Task: estimate the DFT-PBE result for Al on the B site in a sheet of boron nitride (1-in-16 replacement) (remark: doubtful).
Answer: ionization potential (IP) 5.87 eV

Task: estimate the PET-OMat-S (machine-learned potential) result for a neutral vacant S site in a sheet of niobium disulphide (36-atom simulation cell, S-rich chemical potentials).
Answer: formation enthalpy 2.03 eV

Q: What does DFT (LDA) give for the (100) face of orthorhombic Mn<sub>2</sub>FeSn in Ama2, No. 40 (film thickness 6.3 Å)?
A: The DOS near E<sub>F</sub> (about ±0.2 eV) is 1.494 states/eV per atom, the near-E<sub>F</sub> spin polarization is -3.46 % and the maximum spin magnetic moment on a single atom is 2.786 μB.

Q: What does revPBE give for a neutral vacant N site (site 5 of 8) in monoclinic Ga<sub>3</sub>V<sub>3</sub>N<sub>8</sub> in Pm, No. 6 (28 atoms per supercell)?
A: The net magnetic moment of the simulation cell (spin only) is 1 μB and the maximum spin magnetic moment on a single atom is 0.420 μB.